DFT results

Formula; Case; Functional; Remark; Result; expt.
TiSi2(001) [Fddd] deposited on cubic HfO2(111); -; r2SCAN+rVV10 with HSE06 band edges; this method failed a lab check: a barrier's change between two metals on one substrate; "electron Schottky barrier 1.54 eV; hole Schottky barrier 3.89 eV"; -
cubic CoS2(100) deposited on tetragonal Sr2ZnN2(001); -; r2SCAN+rVV10 with HSE06 band edges; this method failed a lab check: a barrier's change between two metals on one substrate; "electron Schottky barrier 1.28 eV; hole Schottky barrier 0.35 eV"; -
W(110) [Im-3m] deposited on hexagonal AlN(11-20); -; r2SCAN+rVV10 with HSE06 band edges; this method failed a lab check: a barrier's change between two metals on one substrate; "electron Schottky barrier 2.50 eV; hole Schottky barrier 3.14 eV"; -
InAlP2(001) covered by TiB2; -; r2SCAN with HSE06 band edges; "this method failed a lab check: a barrier's change between two contacts on one III–V crystal; this method failed a lab check: a barrier's change between two nitrides or other such compounds on Si or Ge"; "electron Schottky barrier 1.06 eV; hole Schottky barrier 1.17 eV"; -
cubic Pt(110) deposited on cubic SiGe(110); -; r2SCAN+rVV10 with HSE06 band edges; this method failed a lab check: a barrier's change between two metals on one substrate; "electron Schottky barrier 1.01 eV; hole Schottky barrier -0.01 eV"; -
Tl(0001)/ML GaTe junction; -; r2SCAN+rVV10 with HSE06 band edges; this method failed a lab check: a barrier's change between two contacts, against spectra; "electron Schottky barrier 0.358 eV; hole Schottky barrier 1.764 eV"; -
TiSi2(001) [Cmcm] deposited on cubic CaSe(100); -; r2SCAN+rVV10 with HSE06 band edges; this method failed a lab check: a barrier's change between two metals on one substrate; "electron Schottky barrier 1.32 eV; hole Schottky barrier 1.53 eV"; -
Si(111) covered by ErSi; -; r2SCAN with HSE06 band edges; "this method failed its lab check; 4f levels left out"; "electron Schottky barrier 0.43 eV; hole Schottky barrier 0.68 eV"; ErSi on Si: Schottky barrier for electrons = 0.28 eV (film, to inversion layer on p-type Si), Schottky barrier for holes = 0.84 eV (p-type substrate)
Pd on GaN(000-1); -; r2SCAN with HSE06 band edges; this method failed its lab check; "electron Schottky barrier 1.45 eV; hole Schottky barrier 1.70 eV"; Pd on GaN: Schottky barrier for electrons = 0.94 eV (n-type), Schottky barrier for holes = 1.5 eV (chemically cleaned, air-exposed surface, SXPS)
IrTe2/ML HfS2 junction; -; r2SCAN+rVV10 with HSE06 band edges; this method failed a lab check: a barrier's change between two contacts, against spectra; "electron Schottky barrier 0.299 eV; hole Schottky barrier 1.754 eV"; -
Pm-3n Mo3Ga(100) on Pmc21 AlGaN2(010) [wurtzite (10-10)]; -; r2SCAN+rVV10 with HSE06 band edges; this method failed a lab check: a barrier's change between two metals on one substrate; "electron Schottky barrier 1.82 eV; hole Schottky barrier 2.57 eV"; -
P63/mmc RhTe(10-11) on P-6m2 InSe(0001); -; r2SCAN+rVV10 with HSE06 band edges; this method failed a lab check: a barrier's change between two metals on one substrate; "electron Schottky barrier 0.09 eV; hole Schottky barrier 1.01 eV"; -
hexagonal Zr(0001) deposited on rhombohedral Sr3V2O8(0001); -; r2SCAN+rVV10 with HSE06 band edges; this method failed a lab check: a barrier's change between two metals on one substrate; "electron Schottky barrier 0.65 eV; hole Schottky barrier 4.58 eV"; -
GaAs(001) covered by Ru2B3; -; r2SCAN with HSE06 band edges; this method failed its lab check; "electron Schottky barrier 0.70 eV; hole Schottky barrier 0.53 eV"; -
ScSi on diamond(111); -; r2SCAN with HSE06 band edges; this method failed its lab check; "electron Schottky barrier 4.08 eV; hole Schottky barrier 1.21 eV"; -
4H-SiC with an a-B0.5Ti0.5O1.5N0.17 overlayer; -; r2SCAN with hybrid band edges; "a learned potential made the glass; this method failed a lab check: barrier for electrons"; conduction band offset (CBO, B0.5Ti0.5O1.5N0.17 relative to 4H-SiC) 0.152 eV; -
Fddd TiGe2(111) on Pmn21 Cu2MgSiS4(010); -; r2SCAN+rVV10 with HSE06 band edges; this method failed a lab check: a barrier's change between two metals on one substrate; "electron Schottky barrier 1.91 eV; hole Schottky barrier 1.19 eV"; -
Pbam Ru5Si3(110) on F-43m ScAuSn(110); -; r2SCAN+rVV10 with HSE06 band edges; this method failed a lab check: a barrier's change between two metals on one substrate; "electron Schottky barrier 0.26 eV; hole Schottky barrier -0.10 eV"; -
CdS(000-1) covered by Ru; -; r2SCAN with HSE06 band edges; "this method failed a lab check: a barrier's change between two contacts on one III–V crystal; this method failed a lab check: a barrier's change between two nitrides or other such compounds on Si or Ge"; "electron Schottky barrier 0.97 eV; hole Schottky barrier 1.19 eV"; Ru on CdS: Schottky barrier for electrons = 1.28 eV (n-type, in air)
c-BN(110) covered by YIr2; -; r2SCAN with HSE06 band edges; this method failed its lab check; "electron Schottky barrier 2.33 eV; hole Schottky barrier 3.46 eV"; -
interface of NiSi2(111) on Si(111), type B; -; r²SCAN; "an idealized interface; this method failed its lab check"; "n-type SBH 0.69 eV; SBH for holes 0.09 eV"; -
H-terminated diamond(001) covered by TaAl3; -; r2SCAN with HSE06 band edges; this method failed its lab check; "electron Schottky barrier 4.91 eV; hole Schottky barrier 0.38 eV"; -
cubic VH2(111) deposited on orthorhombic AgCuS(001); -; r2SCAN+rVV10 with HSE06 band edges; this method failed a lab check: a barrier's change between two metals on one substrate; "electron Schottky barrier 0.77 eV; hole Schottky barrier 0.36 eV"; -
ScNi2Ga on InAlP2(001); -; r2SCAN with HSE06 band edges; this method failed its lab check; "electron Schottky barrier 0.91 eV; hole Schottky barrier 1.32 eV"; -
interfacial H interstitial, MoSi2(110) on Si(111); sheet concentration of 1.95×10¹⁴ atoms/cm²; r²SCAN; "an idealized interface; this method failed its lab check"; "n-type SBH 0.13 eV; SBH for holes 0.65 eV"; -
monoclinic Ir4Si5(001) deposited on tetragonal ZnGeAs2(100); -; r2SCAN+rVV10 with HSE06 band edges; this method failed a lab check: a barrier's change between two metals on one substrate; "electron Schottky barrier 0.64 eV; hole Schottky barrier 0.39 eV"; -
tetragonal PdHg(101) deposited on hexagonal ZnO(11-20); -; r2SCAN+rVV10 with HSE06 band edges; this method failed a lab check: a barrier's change between two metals on one substrate; "electron Schottky barrier 0.49 eV; hole Schottky barrier 2.03 eV"; -
amorphous Ti0.7Si0.3O1.22N0.52 on Ge; -; r2SCAN with hybrid band edges; "a learned potential made the glass; this method failed its lab check"; "conduction band offset (CBO, Ti0.7Si0.3O1.22N0.52 relative to Ge) 1.209 eV; valence band offset (VBO, hole barrier) 2.083 eV"; -
PdCu on 6H-SiC(000-1); -; r2SCAN with HSE06 band edges; this method failed its lab check; "electron Schottky barrier 1.82 eV; hole Schottky barrier 1.08 eV"; -
orthorhombic LaRh(010) deposited on cubic K2SiF6(111); -; r2SCAN+rVV10 with HSE06 band edges; this method failed a lab check: a barrier's change between two metals on one substrate; "electron Schottky barrier 1.91 eV; hole Schottky barrier 8.30 eV"; -
Si(001) covered by WSi2, with Er segregation; -; r2SCAN with HSE06 band edges; "this method failed its lab check; 4f levels left out"; "electron Schottky barrier 0.32 eV; hole Schottky barrier 0.80 eV"; -
InAlAs2(110) covered by Os; -; r2SCAN with HSE06 band edges; "this method failed a lab check: a barrier's change between two contacts on one III–V crystal; this method failed a lab check: a barrier's change between two nitrides or other such compounds on Si or Ge"; "electron Schottky barrier 0.08 eV; hole Schottky barrier 1.28 eV"; -